Calculated properties

Calculations on GaInS3 (space group Cmc2_1) with r2SCAN+rVV10 with HSE06 band edges yield a p-type doping limit above the VBM of 0.61 eV and an n-type doping limit (E_CBM − E_F) of -0.15 eV.

With r2SCAN with HSE06 band edges, we obtain for ordered PbZr0.25Ti0.75O3 (space group I4mm) (remark: only lower bounds) a p-type doping limit above the VBM of 0.60 eV and an n-type doping limit (E_CBM − E_F) of 0.97 eV.

Calculations on ordered Sc0.5Al0.5N (space group Pmc2_1) with r2SCAN with HSE06 band edges yield a p-type doping limit above the VBM of 0.77 eV and an n-type doping limit (E_CBM − E_F) of -0.19 eV.

With r2SCAN+rVV10 with HSE06 band edges, we obtain for C22H8F8 (space group P-1) a p-type doping limit above the VBM of -0.25 eV.

Calculations on AlCdAgTe3 (space group Cm) with r2SCAN+rVV10 with HSE06 band edges yield a p-type doping limit above the VBM of 0.02 eV and an n-type doping limit (E_CBM − E_F) of 0.60 eV.

With r2SCAN with HSE06 band edges, we obtain for AlGaZnO4 (space group Imma) a p-type doping limit above the VBM of 2.03 eV and an n-type doping limit (E_CBM − E_F) of 0.21 eV.

Calculations on BiSiSe3 (space group R-3) with r2SCAN+rVV10 with HSE06 band edges yield a p-type doping limit above the VBM of -0.23 eV and an n-type doping limit (E_CBM − E_F) of 0.26 eV.

With r2SCAN with HSE06 band edges, we obtain for ordered CuIn0.5Al0.5S2 (space group I-42m) a p-type doping limit above the VBM of -0.20 eV and an n-type doping limit (E_CBM − E_F) of 0.24 eV.

Calculations on NdPS (space group Pnma) with r2SCAN with HSE06 band edges yield a p-type doping limit above the VBM of -0.57 eV and an n-type doping limit (E_CBM − E_F) of -1.15 eV.

With r2SCAN+rVV10 with HSE06 band edges, we obtain for 3R-MoS2 (space group R3m) a p-type doping limit above the VBM of -1.49 eV and an n-type doping limit (E_CBM − E_F) of -0.86 eV.

With r2SCAN with HSE06 band edges, we obtain for RhYLa2O6 (space group P2_1/c) (remark: only lower bounds) a p-type doping limit above the VBM of -0.76 eV and an n-type doping limit (E_CBM − E_F) of 1.96 eV.

Calculations on LuAG (Al5Lu3O12) with r2SCAN with HSE06 band edges yield a p-type doping limit above the VBM of 0.77 eV and an n-type doping limit (E_CBM − E_F) of 0.28 eV.